Calculated properties

* In3BiTe6, neutral tellurium antisite on the indium site (Te(In)) (6-fold site) in a sheet, supercell size: 40 atoms, reference: pure elements: DFT (PBEsol) ΔEf 1.24 eV
* TiVInC (P-3m1), neutral C vacancy (next to 6 V), 32-atom cell, from the pure elements: r2SCAN meta-GGA ΔEf 2.75 eV
* MnMg3N3 (#143), neutral missing manganese atom (V(Mn)), supercell size: 42 atoms, reference: pure elements: PET-OMat-S (machine-learned potential) ΔEf 2.83 eV
* Zr2O (#162), neutral hydrogen in an interstitial position (H(i)), Zr-rich environment, 27 atoms per supercell: PET-OMat-S (machine-learned potential) ΔEf -0.55 eV
* La3YGa4 (P4/mmm), neutral C interstitial, 32-atom cell, from the pure elements: DFT (PBEsol) ΔEf 0.42 eV
* RhHg2 (P4/mmm), neutral Rh vacancy, 24-atom cell, Rh-rich: DFT (PBEsol) ΔEf 0.72 eV
* Fe9HfSc2 (#166), neutral missing iron atom (V(Fe)) (site 2 of 3), supercell size: 36 atoms, reference: pure elements: r2SCAN meta-GGA (remark: doubtful: it includes the strain energy of another functional's geometry) ΔEf 1.53 eV
* TiNb2As (P1), neutral Nb-on-As antisite, 32-atom cell, from the pure elements: PET-OMat-S (machine-learned potential) ΔEf 3.62 eV